DFT results

1. diamond cubic Si, rhodium at an interstitial site, net spin moment: 2 μB for charge +1, 1 μB for charge 0: DD-r2SCAN (remark: such values missed their lab check) FWHM at 0 K of the luminescence from electron capture by a centre of charge +1 0.03 eV, FWHM at 0 K of the luminescence from hole capture by a centre of charge 0 0.08 eV
2. alpha-Al2O3 (R-3c, no. 167), gold at an interstitial site, net spin moment: 1 μB for charge 0, 0 μB for charge -1: r²SCAN (remark: one charge is never the lowest (negative U); such values missed their lab check) FWHM at 0 K of the luminescence from electron capture by a centre of charge 0 0.53 eV, FWHM at 0 K of the luminescence from hole capture by a centre of charge -1 0.57 eV